CaBiSe2Br (C2/m)
functional: DD-PBE0
theoretical minimum direct energy gap: 2.606 eV

SrGaTaO5 (C2/c)
functional: PBEsol
theoretical minimum direct energy gap: 3.621 eV

LiYO2 (P4/nmm)
functional: HSE06
theoretical minimum direct energy gap: 2.967 eV

C16H20Te2 (P-1)
functional: r²SCAN+D3(BJ)
theoretical minimum direct energy gap: 2.285 eV